Simulation summary

compound & space group & system & method & remark & mean outward relaxation of the nearest neighbours around the defect [Å] & max. displacement of host atoms [Å] \\
\hline
Hg2TeBr3 & No. 14 & v_Te[0], 24-atom cell & r2SCAN+D3(BJ) & - & -0.251 & 1.034 \\
PdNi3N & No. 12 & v_Ni[0] (site 2 of 3), 30-atom cell & r²SCAN & - & 0.095 & 0.140 \\
KTaO3 & Cmmm & neutral Ta vacancy, 40-atom cell & r²SCAN & - & -0.204 & 1.631 \\
In5GaSe4S2 & No. 156 & v_S[0] (site 2 of 2), 36-atom cell & r2SCAN+D3(BJ) & - & -0.324 & 0.324 \\
ordered Si3.5Ge1.5C2 & No. 1 & v_Si[0] (site 6 of 7), 28-atom cell & r²SCAN & doubtful: the cell, or its vacuum, may be too small for this result & 0.595 & 0.928 \\
Pb6SSe2Te3 & No. 156 & v_Pb[0] (site 4 of 6), 36-atom cell & r²SCAN & - & -0.005 & 0.138 \\
Mg3Pd2AuGa3 & No. 189 & Au_Ga[0], 27-atom cell & r²SCAN & - & 0.017 & 0.196 \\
GaAl2BAs4 & No. 160 & As_Al[0] (site 2 of 2), 32-atom cell & r²SCAN & - & 0.130 & 0.212 \\